When oxygen on Rh(111), after 10 L of O2 at 450 K is calculated with kinetic Monte Carlo on PET-MAD (a learned potential), the oxygen coverage is 0.64 ML.